DFT results

ThCu₂(11-20) surface [P6/mmm, hexagonal], slab thickness = 10.8 Å by r2SCAN+SOC → E_vac − EF 3.71 eV